Computed values

## YKCs$_{2}$H$_{6}$ [P2$_{1}$]
r²SCAN results
crystallographic density D$_{x}$: 3.17 g/cm^3
formation energy with respect to competing phases: 38 meV/atom
cohesion energy: 2.44 eV/atom

## cubic double perovskite TaAlSr$_{2}$O$_{6}$
r²SCAN results
crystallographic density D$_{x}$: 6.74 g/cm^3
cohesion energy: 6.59 eV/atom

## Ti$_{5}$Mg$_{3}$Li$_{2}$O$_{3}$N$_{5}$F$_{2}$ [P4/mmm]
r²SCAN results
crystallographic density D$_{x}$: 4.33 g/cm^3
formation energy with respect to competing phases: 50 meV/atom
cohesion energy: 5.74 eV/atom
total density of states (TDOS) at E$_{F}$: 0.20 per eV per atom

## Pt$_{2}$Ti$_{3}$C$_{2}$ [R$\bar{3}$m]
revTPSS results
crystallographic density D$_{x}$: 10.63 g/cm^3
total density of states (TDOS) at E$_{F}$: 0.40 per eV per atom